First-principles data

Within r2SCAN, CaCl4 (space group P-1) is found to have an ε_∞ (isotropic average) of 3.464 and a long-wavelength index of refraction (isotropic average) of 1.861.
Ru5Pb3 (space group Cmmm) was studied in PBEsol, where its v_L (polycrystal) equals 4.209 km/s, its polycrystalline transverse sound velocity equals 1.825 km/s and its Debye temperature from elastic constants equals 240.2 K.